First-principles data

We ran HSE06@PBE on a sheet of ZrPtS2Se2 (+3.2% biaxial strain in its plane) and found that its calculated direct gap Eg,dir is 1.859 eV.